First-principles data

r²SCAN+U run on In1 Mo2 O8 Y1 in P-3m1 finished: first-neighbor distance r(Mo–O) = 1.72 Å, first-neighbor distance r(Y–O) = 2.24 Å, first-neighbor distance r(In–O) = 2.92 Å
DFT-r2SCAN run on Y2RhAu3Ga4 in P-4m2 finished: first-neighbor distance r(Au–Ga) = 2.49 Å, first-neighbor distance r(Rh–Ga) = 2.53 Å, first-neighbor distance r(Y–Au) = 3.16 Å
DFT-r2SCAN run on Ag1 Ge1 Sr1 in Imm2 finished: first-neighbor distance r(Ag–Ge) = 2.74 Å, first-neighbor distance r(Sr–Ge) = 3.21 Å, first-neighbor distance r(Sr–Ag) = 3.24 Å
r²SCAN+U run on bastnäsite (Ce(CO3)F) finished: first-neighbor distance r(C–O) = 1.28 Å, first-neighbor distance r(Ce–F) = 2.40 Å
r²SCAN+rVV10 run on Tl5US5 in C2/m finished: first-neighbor distance r(U–S) = 2.54 Å, first-neighbor distance r(Tl–S) = 2.92 Å
DFT-r2SCAN run on Mg5 Zn6 Zr1 in Cmmm finished: first-neighbor distance r(Mg–Zn) = 2.77 Å, first-neighbor distance r(Zr–Zn) = 2.84 Å
r²SCAN+U+rVV10 run on Tl2VBr5 in Cmcm finished: first-neighbor distance r(V–Br) = 2.51 Å, first-neighbor distance r(Tl–Br) = 3.28 Å
r²SCAN+U run on Rb2U3WO12 in C2/m finished: first-neighbor distance r(W–O) = 1.91 Å, first-neighbor distance r(U–O) = 2.05 Å, first-neighbor distance r(Rb–O) = 3.18 Å
r²SCAN+U+rVV10 run on C3H11MnNO8P2 in P-1 finished: first-neighbor distance r(H–O) = 0.98 Å, first-neighbor distance r(N–H) = 1.02 Å, first-neighbor distance r(H–C) = 1.09 Å, first-neighbor distance r(C–O) = 1.45 Å, first-neighbor distance r(P–O) = 1.50 Å, first-neighbor distance r(Mn–O) = 2.10 Å
r²SCAN+rVV10 run on Cs1 K1 S4 W1 in P21/m finished: first-neighbor distance r(W–S) = 2.19 Å, first-neighbor distance r(K–S) = 3.19 Å, first-neighbor distance r(Cs–S) = 3.55 Å
r²SCAN+rVV10 run on I4 Na1 Te1 in I-4m2 finished: first-neighbor distance r(Te–I) = 2.94 Å, first-neighbor distance r(Na–I) = 3.09 Å
r²SCAN+rVV10 run on Sr2GaSbSe5 in Cmc21 finished: first-neighbor distance r(Ga–Se) = 2.37 Å, first-neighbor distance r(Sb–Se) = 2.64 Å, first-neighbor distance r(Sr–Se) = 3.10 Å
DFT-r2SCAN run on PbY2Si2S8 in Cc finished: first-neighbor distance r(Si–S) = 2.10 Å, first-neighbor distance r(Y–S) = 2.71 Å, first-neighbor distance r(Pb–S) = 2.82 Å
r²SCAN+rVV10 run on Sb2 Sn1 Te4 in R-3m finished: first-neighbor distance r(Sb–Te) = 3.00 Å, first-neighbor distance r(Sn–Te) = 3.13 Å
r²SCAN+rVV10 run on C30H8F10N4 in P-1 finished: first-neighbor distance r(C–H) = 1.07 Å, first-neighbor distance r(C–N) = 1.32 Å, first-neighbor distance r(C–F) = 1.33 Å, d_NN(C–C) = 1.35 Å
r²SCAN+rVV10 run on As1 Ba2 Bi2 Sn2 in C2/m finished: first-neighbor distance r(Sn–As) = 2.70 Å, first-neighbor distance r(Sn–Bi) = 3.05 Å, first-neighbor distance r(Ba–As) = 3.24 Å
DFT-r2SCAN run on Ir1 Ni4 W1 in F-43m finished: d_NN(Ni–Ni) = 2.31 Å, first-neighbor distance r(Ni–Ir) = 2.71 Å, first-neighbor distance r(W–Ni) = 2.71 Å
DFT-r2SCAN run on Co1 Hf1 Sc1 Si2 in C2/m finished: first-neighbor distance r(Co–Si) = 2.24 Å, first-neighbor distance r(Sc–Si) = 2.68 Å, first-neighbor distance r(Hf–Si) = 2.72 Å
DFT-r2SCAN run on Sr3Mg2In3 in Cmcm finished: first-neighbor distance r(Mg–In) = 2.94 Å, first-neighbor distance r(Sr–In) = 3.50 Å
r²SCAN+rVV10 run on C16H16CuN2O5 in P-1 finished: first-neighbor distance r(H–O) = 0.98 Å, first-neighbor distance r(H–C) = 1.08 Å, first-neighbor distance r(C–O) = 1.25 Å, d_NN(C–C) = 1.33 Å, first-neighbor distance r(N–C) = 1.33 Å, first-neighbor distance r(Cu–O) = 1.95 Å
DFT-r2SCAN run on SrEuCd2Sn2 in P3m1 finished: first-neighbor distance r(Cd–Sn) = 2.94 Å, first-neighbor distance r(Eu–Cd) = 3.27 Å, first-neighbor distance r(Sr–Cd) = 3.33 Å
r²SCAN+rVV10 run on C14H20O3 in P-1 finished: first-neighbor distance r(C–H) = 1.08 Å, first-neighbor distance r(C–O) = 1.21 Å, d_NN(C–C) = 1.33 Å
DFT-r2SCAN run on Am1 O6 Pt1 Ra2 in Fm-3m finished: first-neighbor distance r(Pt–O) = 2.04 Å, first-neighbor distance r(Am–O) = 2.21 Å, first-neighbor distance r(Ra–O) = 3.00 Å
DFT-r2SCAN run on Dy1 Li2 O2 Pr1 Se2 in P4mm finished: first-neighbor distance r(Dy–O) = 2.24 Å, first-neighbor distance r(Pr–O) = 2.35 Å, first-neighbor distance r(Li–Se) = 2.52 Å